First-principles data

CHOH adsorbed on Mo(321) | rev-vdW-DF2 | shortest bond from adsorbate C to surface Mo: 2.23 Å | shortest bond from adsorbate O to surface Mo: 2.21 Å | C-H bond length within the adsorbate: 1.10 Å | C-O bond length within the adsorbate: 1.50 Å | O-H bond length within the adsorbate: 1.00 Å